First-principles data

According to rMS-RPBEl, a neutral Sc-site vacancy (13-fold site) in tetragonal Au₂Sc₃Mg (space group P4/mmm) (54-site supercell, all Δμ = 0 relative to the elemental phases) (remark: doubtful: it includes the strain energy of another functional's geometry) has a defect formation energy of 1.2 eV. At the PBEsol level, a (010) film of Mn₂GeO₄ (roughly 14 Å in thickness, outermost Mn sites occupied by Zn) shows a density of states within about 0.2 eV of the Fermi level of 0.083 states/eV per atom, a spin polarisation near the Fermi level of 57.38 % and a largest spin moment on one atom of 4.162 μB. According to PBEsol, a neutral Co-site vacancy in tetragonal CoMnV₆ (space group P4/mmm) (32-site supercell) has a density of states within about 0.4 eV of the Fermi level of 1.029 states/eV per atom. According to PBE0-1/3, orthorhombic In₂CaO₄ (space group Cmcm) has a calculated band gap of 4.8 eV. In experiments on In2CaO4 (Pnma), the band gap is 3.2 eV (powder, approximate, RuO2-loaded photocatalyst).